Task: estimate the DD-r2SCAN result for Tc on Ga's site in wurtzite GaN (P63mc) (net spin 1 μB at charge +1 and 0 μB at charge 0) (remark: such values missed their lab check).
Answer: E_rel (q = +1, from the q = 0 geometry) 0.51 eV, Huang–Rhys S of the final charge state +1 after a vertical transition at the geometry of charge state 0 8.4, effective mode energy in charge state +1, one-dimensional +1/0 configuration coordinate 54 meV, E_rel (q = 0, from the q = +1 geometry) 0.50 eV, Huang–Rhys S of the final charge state 0 after a vertical transition at the geometry of charge state +1 8.4 and effective mode energy in charge state 0, one-dimensional +1/0 configuration coordinate 52 meV

Task: estimate the hybrid DFT (HSE06) result for Te on O's site in monoclinic HfO2 (P21/c) (on the O site with 3 Hf neighbours at a mean 2.08 Å, net spin 0 μB at charge 0 and 1 μB at charge -1) (remark: such values missed their lab check).
Answer: E_rel (q = 0, from the q = -1 geometry) 0.91 eV, Huang–Rhys S of the final charge state 0 after a vertical transition at the geometry of charge state -1 25, effective mode energy in charge state 0, one-dimensional 0/-1 configuration coordinate 29 meV and effective mode energy in charge state -1, one-dimensional 0/-1 configuration coordinate 26 meV

Task: estimate the hybrid DFT (HSE06) result for the Si vacancy in zinc-blende Si0.5Ge0.5 (atomically ordered alloy, net magnetization 2 μB/cell (q = 0), 3 μB/cell (q = -1), metastable structure at q = 0) (remark: the spin is unsure; such values missed their lab check).
Answer: E_rel (q = 0, from the q = -1 geometry) 0.08 eV, Huang–Rhys S of the final charge state 0 after a vertical transition at the geometry of charge state -1 9.0, effective mode energy in charge state 0, one-dimensional 0/-1 configuration coordinate 9 meV, E_rel (q = -1, from the q = 0 geometry) 0.13 eV, Huang–Rhys S of the final charge state -1 after a vertical transition at the geometry of charge state 0 12 and effective mode energy in charge state -1, one-dimensional 0/-1 configuration coordinate 11 meV

Task: estimate the DFT (r2SCAN) result for the complex formed by B substituting for Si and interstitial H in beta-Si3N4 (total magnetization (μB): 1 for q = -1, 0 for q = -2, metastable minimum for q = -2) (remark: one charge is never the lowest (negative U); it has rearranged away from the named sites; the pair isn't bound at some charges; such values missed their lab check).
Answer: E_rel (q = -1, from the q = -2 geometry) 1.92 eV and E_rel (q = -2, from the q = -1 geometry) 1.66 eV

Q: What does HISS give for the In vacancy in bixbyite In2O3 (at the In site with 6 O neighbors (average distance 2.19 Å), spin moment 0 μB in the -1 charge state and 1 μB in the -2 charge state, with the -1 charge state in a metastable structure) (remark: one charge is never the lowest (negative U); a lower electronic state was found; such values missed their lab check)?
A: The E_rel (q = -1, from the q = -2 geometry) is 3.55 eV.

Task: estimate the hybrid DFT (HSE06) result for Ir substituting for Al in α-Al2O3 (R-3c) (total spin moment of 1 μB in the -3 charge state and 0 μB in the -4 charge state) (remark: one charge is never the lowest (negative U); an unsure charge correction; such values missed their lab check).
Answer: E_rel (q = -3, from the q = -4 geometry) 1.92 eV and E_rel (q = -4, from the q = -3 geometry) 1.86 eV

Q: What does DFT (r2SCAN) give for As on Si's site next to interstitial H in alpha-quartz SiO2 (P3221) (net spin 1 μB at charge +1 and 0 μB at charge 0, in a metastable form at charge +1) (remark: it has rearranged away from the named sites; one charge is never the lowest (negative U); from an extrapolated curve; such values missed their lab check)?
A: The E_rel (q = +1, from the q = 0 geometry) is 0.98 eV and the Huang–Rhys S of the final charge state +1 after a vertical transition at the geometry of charge state 0 is 19.

Task: estimate the HISS result for the complex formed by N substituting for C and interstitial H in 4H-SiC (P6_3mc) (at the k site of C, total magnetic moment 0 μ_B for q = +2 and 1 μ_B for q = +1) (remark: it has rearranged away from the named sites; one charge is never the lowest (negative U); the pair isn't bound at some charges; from an extrapolated curve; such values missed their lab check).
Answer: E_rel (q = +1, from the q = +2 geometry) 1.64 eV